According to HISS, Bi$_{2}$YLu in C2/m, no. 12 has a calculated bandgap of 0.00 eV. At the r2SCAN level, Cd$_{8}$S$_{6}$SeTe in R3m, no. 160 (-1% uniaxial deformation along [0001]) shows a mean ε$_{trans}$ of 0.313 %. At the HSE03 level, La4CS2 in Cmmm shows a calculated bandgap of 0.00 eV. At the LDA level, Cs2KMoBrF5 in I4mm shows a magnetic moment per atom of 0.30 Bohr magnetons per atom.